Calculated properties

At the DFT-r2SCAN level, C at the [11̄0] Σ11 (332) symmetric tilt grain boundary in bcc W (solute coverage of one atom per 0.94 nm²) (remark: not checked against measurements) shows an E(solute at its most stable site on either fracture surface) − E(solute on an interstitial site in bulk W) of -2.12 eV.